Computed values

BaIrGa2 (space group R-3m), (11-20) surface, 6.4 Å film
functional: HSE06
remark: doubtful: it includes the strain energy of another functional's geometry
surface energy per unit area: 1.0 J/m2

HfAuIn(0 0 1) slab (space group Cmcm), 6.8 Å slab
functional: mBEEF
remark: doubtful: it includes the strain energy of another functional's geometry
surface energy per unit area: 1.2 J/m2

La₂Pd₆Al(0001) slab (space group R3̄m), 5.8 Å slab
functional: PBEsol
surface energy per unit area: 1.1 J/m2

IrRhZnGa(1 1 0) slab (space group F4̄3m), 6.3 Å slab
functional: HSE12
remark: doubtful: it includes the strain energy of another functional's geometry
surface energy per unit area: 2.0 J/m2

Cd₄HgS₃Te₂(0 1 0) slab (space group Cm), 6.5 Å slab
functional: BLYP
remark: doubtful: it includes the strain energy of another functional's geometry
surface energy per unit area: 0.2 J/m2

Al2CS (space group I-42d), (110) surface, 8.9 Å film
functional: rMS-RPBEl
remark: doubtful: it includes the strain energy of another functional's geometry
surface energy per unit area: 1.5 J/m2

La₃RhAg₂In₃(101̄0) slab (space group P6̄2m), 19.5 Å slab
functional: HSE06
remark: doubtful: it includes the strain energy of another functional's geometry
surface energy per unit area: 0.8 J/m2

Hf₄C₂AsS(112̄0) slab (space group P6̄m2), 5.0 Å slab
functional: PBEsol
surface energy per unit area: 2.5 J/m2

Cd₂STe(1 0 0) slab (space group Pmn2₁), 8.7 Å slab
functional: PBEsol
surface energy per unit area: 0.3 J/m2

AgZnGa(112̄0) slab (space group P3m1), 4.4 Å slab
functional: LDA
remark: doubtful: it includes the strain energy of another functional's geometry
surface energy per unit area: 1.0 J/m2

ZrMnP(0 1 0) slab (space group Pnma), 3.6 Å slab
functional: HSE12
remark: doubtful: it includes the strain energy of another functional's geometry
surface energy per unit area: 2.0 J/m2

Pd₂Au₆Al(1 0 0) slab (space group C2/m), 21.1 Å slab
functional: r2SCAN
surface energy per unit area: 1.0 J/m2

Zr₂NiS₄(0 1 0) slab (space group Cm), 3.6 Å slab
functional: PBEsol
surface energy per unit area: 0.8 J/m2

La₂Rh₂Pd(1 0 1) slab (space group P4/mbm), 5.1 Å slab
functional: HSE06
remark: doubtful: it includes the strain energy of another functional's geometry
surface energy per unit area: 1.0 J/m2

Ag9Cu (space group P4/m), (101) surface, 6.8 Å film
functional: HSE12
remark: doubtful: it includes the strain energy of another functional's geometry
surface energy per unit area: 1.0 J/m2

CaPt₂In(101̄0) slab (space group P6₃/mmc), 3.9 Å slab
functional: mBEEF
remark: doubtful: it includes the strain energy of another functional's geometry
surface energy per unit area: 1.2 J/m2

TiAg2 (space group P6/mmm), (10-11) surface, 4.5 Å film
functional: EAM (force field)
remark: doubtful: the reference from which the result counts may be unsound
surface energy per unit area: 1.1 J/m2

MnGe (space group P6/mmm), (10-10) surface, 7.2 Å film
functional: r2SCAN
surface energy per unit area: 1.3 J/m2

LaNiAgSi2 (space group P4/nmm), (100) surface, 6.3 Å film
functional: r2SCAN+rVV10
surface energy per unit area: 1.7 J/m2

ScCo6Ge4Si2 (space group P6/mmm), (10-11) surface, 3.7 Å film
functional: vdW-DF3-opt2
remark: doubtful: it includes the strain energy of another functional's geometry
surface energy per unit area: 1.8 J/m2

La3NTeSe (space group P21/m), (010) surface, 8.4 Å film
functional: HSE06
remark: doubtful: it includes the strain energy of another functional's geometry
surface energy per unit area: 0.8 J/m2

ScHfSn(1 0 0) slab (space group P4/nmm), 12.5 Å slab
functional: rev-vdW-DF2
remark: doubtful: it includes the strain energy of another functional's geometry
surface energy per unit area: 1.7 J/m2

B2 ScIr (space group Pm-3m), (110) surface, 13.5 Å film
functional: r2SCAN+rVV10
surface energy per unit area: 2.3 J/m2

ZrTaRu (space group I4mm), (110) surface, 11.3 Å film
functional: LDA
remark: doubtful: it includes the strain energy of another functional's geometry
surface energy per unit area: 2.7 J/m2